{"formula": "B3-type Al₀.₈₃Sc₀.₁₇N with Y at 8.33% cation-site occupancy", "case": "zero pressure, one Al₃₆Sc₈Y₄N₄₈ SQS", "xc": "r2SCAN+rVV10", "remark": "not checked against measurements", "a-axis lattice constant [Å]": 4.520}
{"formula": "layered hexagonal (held flat) Al0.67Sc0.33N with Y on 16.7% of the cation sites", "case": "stress-free, one quasi-random Al24Sc16Y8N48 cell", "xc": "LDA", "remark": "not checked against measurements", "a-axis lattice constant [Å]": 3.511, "c-axis length [Å]": 4.417}
{"formula": "Li and B co-doped wurtzite ZnO (25% and 25% of cation sites, respectively)", "case": "zero pressure, one Zn₂₄Li₁₂B₁₂O₄₈ SQS", "xc": "GGA-PBEsol", "remark": "not checked against measurements", "a-axis lattice constant [Å]": 3.070, "c-axis length [Å]": 4.960}
{"formula": "GaN", "sg": "P6₃mc", "case": "wurtzite, at a fixed hydrostatic pressure of 4 GPa", "xc": "RPBE", "cell parameter a [Å]": 3.220, "unit cell dimension c [Å]": 5.243}
{"formula": "B1-phase Al₀.₇₅Sc₀.₂₅N with Gd occupying 12.5% of cation sites", "case": "zero pressure, one Al₃₀Sc₁₂Gd₆N₄₈ SQS", "xc": "LDA", "remark": "not checked against measurements", "a-axis lattice constant [Å]": 4.290}
{"formula": "B-doped layered hexagonal GaN (4.17% of cation sites, layers held flat)", "case": "epitaxially strained to the (0001) plane of the wurtzite phase at -2% biaxial strain, single Ga₄₆B₂N₄₈ SQS", "xc": "LDA", "remark": "not checked against measurements", "a-axis lattice constant [Å]": 3.064, "c-axis length [Å]": 5.563}
{"formula": "AlN with 6.25% cation-site Hf doping compensated by 2.08% cation-site vacancies in the layered-hexagonal (h-BN-type) phase, layers held planar", "case": "zero pressure, one Al₄₄Hf₃N₄₈ SQS", "xc": "r2SCAN+rVV10", "remark": "not checked against measurements", "a-axis lattice constant [Å]": 3.316, "c-axis length [Å]": 4.205}
{"formula": "wurtzite-type AlN with neodymium substituted on 25% of the cation sites", "case": "zero pressure, one Al₃₆Nd₁₂N₄₈ SQS", "xc": "r²SCAN", "remark": "not checked against measurements", "a-axis lattice constant [Å]": 3.306, "c-axis length [Å]": 5.245}